Crystal, Case, Functional, Remark, Result
gaseous TiOF⁻, "triplet, anion of: fluorooxotitanium", ωB97X-D3(BJ), a ground state's spin is unsure, zero-point vibrational energy 0.106 eV
bare Mo(110) surface, "reaction C5H7N2* + H2 → IMe + H* at a full inhibitor layer of 1,3-dimethylimidazol-2-ylidene (bound by IMe → C5H7N2* + ½ H2; 2.6 per nm²), supercell area 1.54 nm², p_gas = 10 Pa", transition-state theory on r2SCAN+rVV10, this method missed its lab check on layers' densities and losses; a lower path may exist; the saddle may be that of another motion, Arrhenius activation energy of the reaction from the adsorbed state at 250 °C 0.70 eV; log10 of the pre-exponential factor for the reaction from the adsorbed state in s⁻¹ at 250 °C 10.8; log10 of the rate constant from the adsorbed state in s⁻¹ at 250 °C 4.0; common logarithm of the rate coefficient for the reverse process (per second) at 250 °C -0.3; log10 of the probability of reaction per gas-surface collision at 250 °C -17.5
the gas-phase dissociation GeF4(PH3)⁺ (in loosely held pieces) → GeF4 + PH3⁺, -, ωB97M-V//ωB97X-D3(BJ), not checked against measurements, dissociation energy at 0 K 0.28 eV
gaseous IrCp⁻, "quartet, anion of: (cyclopentadienyl)iridium", ωB97X-D3(BJ), -, distance from central Ir to ligand C 2.260 Å